Calculated properties

Within HSE06, monoclinic K4Na2O3 (C2/m, no. 12) is found to have a magnetization M of 0.00 μB per atom. Within r2SCAN+rVV10, monoclinic FeCr2Se4 (C2/m, no. 12) is found to have a volumetric mass density of 5.92 g/cm^3, a decomposition energy (negative if stable) of 11 meV per atom and an atomization energy per atom of 4.01 eV/atom. Experiment gives it a density of 5.71 g/cm³ (monoclinic, NiAs-related, X-ray). trigonal YbCd2Sb2 (P-3m1, no. 164) was studied in r2SCAN, where its compression modulus equals 46 GPa. Within r2SCAN, NaHF(BF4) (Cc) is found to have a volumetric mass density of 2.30 g/cm^3, a decomposition energy (negative if stable) of 30 meV per atom and an atomization energy per atom of 4.52 eV/atom. orthorhombic Gd2OsGe (Amm2, no. 38) was studied in r2SCAN, where its volumetric mass density equals 10.48 g/cm^3, its decomposition energy (negative if stable) equals 174 meV per atom, its atomization energy per atom equals 5.49 eV/atom and its DOS at EF equals 0.55 per eV per atom. orthorhombic Sc3AlO6 (Pna2_1, no. 33) was studied in HSE06, where its magnetization M equals 0.00 μB per atom. tetragonal Sr3Fe2O5Br2 (I4/mmm, no. 139) was studied in r2SCAN+rVV10, where its formation energy per atom equals -2.47 eV/atom. nadorite (PbSbO2Cl) was studied in PBE, where its magnetization M equals 0.00 μB per atom. hexagonal GdSc2Be3Si3 (P-6m2, no. 187) was studied in r2SCAN, where its G-modulus equals 88.5 GPa and its modulus of elasticity in tension equals 205 GPa. Within r2SCAN+rVV10, Cr2RhVS6 (R-3) is found to have a volumetric mass density of 4.39 g/cm^3 and an atomization energy per atom of 4.66 eV/atom. Within r2SCAN, tetragonal CeNi2P2 (I4/mmm, no. 139) is found to have a magnetization M of 0.00 μB per atom. YB2C2 (Pbam) was studied in PBE, where its computed bandgap equals 0.00 eV. As measured, YB2C2 (phase not stated) has a band gap of 0 eV (a metal, no gap). Within r2SCAN, rhombohedral Y2Pt3Zn14 (R-3m, no. 166) is found to have an atomic volume of 15.8 Å³/atom. Within diffusion Monte Carlo on cohesion (with LDA's fixed nodes, against r2SCAN), tetragonal RbK2Mg2F7 (I4/mmm, no. 139) is found to have a cohesive energy correction ΔE_coh from diffusion quantum Monte Carlo of 0.01 eV/atom. SrAgBi (P63mc) was studied in PBE, where its volumetric mass density equals 7.34 g/cm^3, its decomposition energy (negative if stable) equals -58 meV per atom, its atomization energy per atom equals 2.84 eV/atom and its DOS at EF equals 0.02 per eV per atom. trigonal YNi2O6 (P-31m, no. 162) was studied in r2SCAN, where its magnetization M equals 0.11 μB per atom.